Simulation summary

Within r²SCAN, hexagonal ZrTi6Bi6 in P6/mmm is found to have an imaginary part of the interband dielectric function at 0.5 eV of 41, an imaginary part of the interband dielectric function at 0.75 eV of 52, an imaginary part of the interband dielectric function at 1 eV of 43, an imaginary part of the interband dielectric function at 1.25 eV of 28, an imaginary part of the interband dielectric function at 1.5 eV of 23 and an imaginary part of the interband dielectric function at 2 eV of 20.

Within r²SCAN, monoclinic BaCdP4O12 in P2_1/c is found to have a Ba 5p electron count per atom (filled states) of 6.0, a barycentre of the filled part of the Ba 5p band referenced to the valence band edge Ev of -9.53 eV, a Cd 4d electron count per atom (filled states) of 10, a barycentre of the filled part of the Cd 4d band referenced to the valence band edge Ev of -5.37 eV, a P 3p electron count per atom (filled states) of 1.1 and a barycentre of the filled part of the P 3p band referenced to the valence band edge Ev of -5.48 eV.

Within r²SCAN, Sr2PdCu3As4 in P-4m2 is found to have a Vzz(Sr) of -0.66 ×10²¹ V/m², an EFG asymmetry (Sr) of 0.05, a Sr NQCC (absolute value) of 4.87 MHz and a maximum strontium nuclear quadrupole resonance (NQR) frequency of 0.811 MHz.

Within r²SCAN shifted to the HSE06 gap, CaAgBiS3 in P21/m is found to have a RI at 589 nm (vibration direction 33° from a) of 3.08, a refractive index for 589 nm light polarised parallel to the b-axis of 3.21 and a principal refractive index at 589 nm (axis inclined 21° to c) of 3.26.

Hf2VPtN in P4/mmm was studied in r²SCAN, where its calculated band-gap energy (incl. SOC) equals 0.00 eV.

orthorhombic Zr3Al5 in Cmcm was studied in r²SCAN, where its interband ε2 averaged over 800–2500 nm equals 34.

Within r²SCAN, orthorhombic TiVCr in Cmcm is found to have a first-neighbor distance r(V–Cr) of 2.43 Å and a first-neighbor distance r(Ti–Cr) of 2.68 Å.

Within r²SCAN shifted to the HSE06 gap, BaZnBe2O4 in P-62c is found to have a refractive index extrapolated to infinite wavelength of 1.82, an ion-clamped dielectric constant of 3.30, a RI at 589 nm of 1.84, a birefringence Δn at long wavelengths of 0.027, an optical anisotropy Δn (589 nm) of 0.033 and an Abbe value of 40.

rhombohedral MgRh2SnO6 in R3 was studied in r²SCAN, where its Rh 4d electron count per atom (filled states) equals 7.3, its barycentre of the filled part of the Rh 4d band referenced to the valence band edge Ev equals -2.12 eV, its Sn 5s electron count per atom (filled states) equals 0.7, its barycentre of the filled part of the Sn 5s band referenced to the valence band edge Ev equals -7.16 eV, its Sn 5p electron count per atom (filled states) equals 0.8 and its barycentre of the filled part of the Sn 5p band referenced to the valence band edge Ev equals -5.53 eV.

triclinic Tl6MoBr12 in P-1 was studied in r²SCAN+rVV10, where its V/N equals 32.0 A^3/atom.

Within r²SCAN, tetragonal La3Ni4P4O2 in I4/mmm is found to have a V/N of 16.3 A^3/atom.

orthorhombic Li5Pd6Sn in Cmmm was studied in r²SCAN, where its R(450 nm) equals 57 %, its R(550 nm) equals 62 %, its R(633 nm) equals 65 % and its R(650 nm) equals 65 %.

monoclinic BaSn2Cl6 in C2/m was studied in r²SCAN+rVV10, where its barycentre of the filled part of the Cl 3p band referenced to the valence band edge Ev equals -2.25 eV.

Within r²SCAN+rVV10, triclinic In2TaF8 in P-1 is found to have a shear modulus μ of 10.2 GPa, a Young's modulus E of 27.3 GPa, a Poisson coefficient of 0.34, a density of 5.41 g/cm³, a modulus of hydrostatic compression of 25.8 GPa and a universal anisotropy factor AU of 6.5.

Within HSE, Cu2TeCl6 in R-3 is found to have a calculated electronic band gap of 2.59 eV.

triclinic BaB2Te2S6 in P-1 was studied in r²SCAN+rVV10 shifted to the HSE06 gap, where its refractive index extrapolated to infinite wavelength equals 2.71, its ion-clamped dielectric constant equals 7.33, its RI at 589 nm equals 2.89, its birefringence Δn at long wavelengths equals 1.191, its optical anisotropy Δn (589 nm) equals 2.126 and its direct absorption edge (α = 1 μm⁻¹) equals 1.32 eV.

Within r²SCAN, CuAgIn4 in I4/mcm is found to have a mean Cu Bader volume of 15.4 Å³, a mean Ag Bader volume of 20.8 Å³ and a mean In Bader volume of 22.7 Å³.

Within r²SCAN, orthorhombic CaLa3Zn2 in Pmc2_1 is found to have an absorption cross section per unit volume of a small sphere in water from 400 to 700 nm of 20 μm²/μm³ and an absorption cross section per unit volume of a small sphere in water from 700 to 1350 nm of 4.4 μm²/μm³.

Within r²SCAN with spin–orbit coupling, rhombohedral Tl2SrV2O7 in R32 is found to have a spin-orbit-induced spin splitting in the valence band of 0.00 meV, a conduction-band spin splitting of 15 meV and a spin-splitting parameter α of the conduction band of 0.10 eV Å.

Within r²SCAN, hexagonal Ta2V3Si in P6_3/mmc is found to have an imaginary part of the interband dielectric function at 3 eV of 18 and an imaginary part of the interband dielectric function at 5 eV of 11.

Within r²SCAN, monoclinic K3AgPb2O6 in C2/m is found to have an electron effective mass along a direction 6° from [100] of 0.35 m_e, a me*[010] of 0.38 m_e and an effective electron mass at 6° to the ab-plane normal of 0.49 m_e.

LaBi2O4I in P4/mmm was studied in HSE, where its calculated electronic band gap equals 1.99 eV.

Within r²SCAN, monoclinic Sc6SbSe3 in P2_1/m is found to have an average partial charge on scandium by Bader partitioning of 1.23 e, an average partial charge on antimony by Bader partitioning of -2.16 e and an average partial charge on selenium by Bader partitioning of -1.74 e.

Within r²SCAN, trigonal Ac2TeSF2 in P-3m1 is found to have a hole effective mass in the ab plane of 0.77 m_e and a hole effective mass along [001] of 5.3 m_e.